[PBEsol] Mg3Hf2 [R-3m], (11-20) surface, 6.3 Å film: surface energy = 1.31 J/m2
[PBEsol] Rb2PdO2 [Cmc21], (010) surface, 11.2 Å film: surface energy = 0.58 J/m2
[MACE-MPA-0 (machine-learned potential)] AlSbTi₄ (110) [C2/m], 10.2 Å slab: surface energy = 1.68 J/m2
[r2SCAN] Al₂Ba₃Ge₄ (010) [C2/m], 4.3 Å slab (remark: doubtful: it includes the strain energy of another functional's geometry): surface energy = 0.79 J/m2